Tl2Sn2S5 in C2/c was studied in r2SCAN+rVV10, where its first-neighbor distance r(Sn–S) equals 2.43 Å and its first-neighbor distance r(Tl–S) equals 3.07 Å.

Within r2SCAN, MgRhZn2 in P4/mmm is found to have a V_zz at the Mg nucleus of 1.20 ×10²¹ V/m², a Mg quadrupolar asymmetry parameter η_Q of 0.00, an abs(C_Q) for Mg of 5.77 MHz, a highest pure quadrupole resonance frequency of magnesium of 1.73 MHz, a V_zz at the Zn nucleus of 3.78 ×10²¹ V/m² and a Zn quadrupolar asymmetry parameter η_Q of 0.22.